Simulation summary

Within r2SCAN meta-GGA, GaNbTi<sub>2</sub>H [P4/mmm] is found to have a ρ(300 K) of 80 micro-ohm cm.

Within Boltzmann equation in the hybrid HSE06, HoNbO3 [Ima2] (temperature: 300) is found to have an average κ<sub>L</sub> at 300 K (HSE06, BTE) of 22.83 W m⁻¹ K⁻¹, a smallest eigenvalue of the HSE06 κ<sub>l</sub> tensor at 300 K of 7.18 W m⁻¹ K⁻¹, a maximum-to-minimum directional phonon thermal conductivity ratio at 300 K from HSE06 of 4.6, a HSE06 average phonon linewidth-to-frequency ratio at 300 K of 0.7 % and an off-diagonal fraction κ<sub>OD</sub>/κ<sub>L</sub> at 300 K from phonon Boltzmann transport at the HSE06 level of 1.65 %.